## SrCaSn$_2$O$_6$ (Pmc2$_1$)
r2SCAN shifted to the HSE06 gap results
n (E ∥ a, λ = 589 nm): 1.96
n$_b$(589 nm): 1.97
refractive index at 589 nm for light polarized along c: 1.96

## CrMn2AsN (I-42m)
DFT (r2SCAN) results
normalized volume derivative of the magnetic moment, (V/M)(dM/dV): 0.78
bulk modulus: 86.9 GPa

## Dy$_3$NiSi$_2$ (Pnma)
DFT (r2SCAN) results
5d orbital population per Dy atom (occupied states): 2.1
centre of gravity of the occupied Dy 5d states with respect to the Fermi energy: -2.18 eV
3d orbital population per Ni atom (occupied states): 8.8
centre of gravity of the occupied Ni 3d states with respect to the Fermi energy: -2.14 eV
3p orbital population per Si atom (occupied states): 3.2
centre of gravity of the occupied Si 3p states with respect to the Fermi energy: -2.29 eV

## Ti$_5$NbPt$_2$ (P$\bar{4}$m2)
DFT (r2SCAN) results
average Ti Bader charge: 1.01 e
average Nb Bader charge: 0.29 e
average Pt Bader charge: -2.67 e